Computed values

formula & space group & case & method & result \\
\hline
CaPdZn$_{11}$ intermetallic & No. 2 & - & PBEsol & density of states within about 0.4 eV of the Fermi level 0.326 states/eV per atom \\
Ni3Sn & I4/mmm & Al substituting for Sn, 1 in 8 & r²SCAN & density of states within about 0.4 eV of the Fermi level 0.926 states/eV per atom \\
Nb$_{3}$Ir intermetallic & No. 223 & Ga-for-Ir substitution (Ga$_\text{Ir}$), 1 in 8 & r²SCAN & density of states within about 0.4 eV of the Fermi level 0.716 states/eV per atom \\
Hf4NbN4 & I4/m & neutral Hf-on-Nb antisite, 36-atom cell & r²SCAN & density of states within about 0.4 eV of the Fermi level 0.315 states/eV per atom \\
Fe$_{6}$NiPt intermetallic & No. 123 & - & SCAN & density of states within about 0.4 eV of the Fermi level 0.707 states/eV per atom; spin polarisation near the Fermi level -62.39 %; largest spin moment on one atom 3.021 μB \\
MnCo$_{2}$Sn intermetallic & No. 225 & Li-for-Co substitution (Li$_\text{Co}$), 6.25% Li & PBEsol & density of states within about 0.4 eV of the Fermi level 0.494 states/eV per atom; spin polarisation near the Fermi level 39.91 %; net spin moment of the cell 38.21 μB; largest spin moment on one atom 3.178 μB \\
La$_{4}$BiAsSe$_{2}$ & No. 10 & - & HSE06 & density of states within about 0.4 eV of the Fermi level 0.360 states/eV per atom \\
scandium zirconium aluminum carbide (Sc$_{2}$ZrAlC) & No. 123 & neutral Sc vacancy (V$_\text{Sc}$), 30-atom cell & LDA & density of states within about 0.4 eV of the Fermi level 0.428 states/eV per atom \\
MgHfZn$_{2}$ intermetallic & No. 225 & Li-for-Mg substitution (Li$_\text{Mg}$), 1 in 8 & r2SCAN+SOC & density of states within about 0.4 eV of the Fermi level 0.288 states/eV per atom \\
TiCu2 & Fd-3m & Sc substituting for Ti, 1 in 8 & r²SCAN & density of states within about 0.4 eV of the Fermi level 0.828 states/eV per atom; spin polarisation near the Fermi level 19.70 %; net spin moment of the cell 14.13 μB; largest spin moment on one atom 1.452 μB \\
AgAl intermetallic & No. 166 & - & PBEsol & density of states within about 0.4 eV of the Fermi level 0.279 states/eV per atom \\
hafnium cobalt germanide (Hf$_{4}$Co$_{7}$Ge$_{6}$) & No. 229 & La-for-Hf substitution (La$_\text{Hf}$), 1 in 8 & r2SCAN+rVV10 & density of states within about 0.4 eV of the Fermi level 0.454 states/eV per atom \\
L12 Pt$_{3}$Sn & No. 221 & - & BLYP & density of states within about 0.4 eV of the Fermi level 0.331 states/eV per atom \\
In$_{4}$AlP$_{4}$Sb & No. 119 & - & PBEsol & density of states within about 0.4 eV of the Fermi level 0.044 states/eV per atom \\
SrMg$_{2}$PtIn intermetallic & No. 107 & neutral Sr vacancy (V$_\text{Sr}$), 25-atom cell & r2SCAN+SOC & density of states within about 0.4 eV of the Fermi level 0.448 states/eV per atom \\
platinum telluride (Pt$_{3}$Te$_{8}$) & No. 148 & neutral Te vacancy (V$_\text{Te}$) (2-fold site), 33-atom cell & r2SCAN+D3(BJ) & density of states within about 0.4 eV of the Fermi level 0.462 states/eV per atom \\